Computed values

Ge2 Nb1 (space group P3_212), Zr dopant on a Nb site (Zr_Nb), site fraction 1/9 by DFT (PBEsol) => energy of substitution -0.6 eV